Simulation summary

Compound	Space group	Functional	Remark	Alloy formation enthalpy from the Immm parent compounds Ti₂O₃ and Ti₂S₃ [meV per atom]
monoclinic Ti₂SO₂	C2, monoclinic	SevenNet-l3i5 (machine-learned potential)	doubtful: the cell and its end members may not have kept one structure	146.8